DFT results

## rhombohedral BaPbO3 (R-3)
optB88-vdW results
computed Eg^dir: 1.643 eV

## monoclinic InSe (C2/m), biaxially strained by -1.5% in the (100) plane
DSH results
computed Eg^dir: 2.297 eV
experimental value: unstrained InSe (rhombohedral, R3m): smallest direct gap 1.35 eV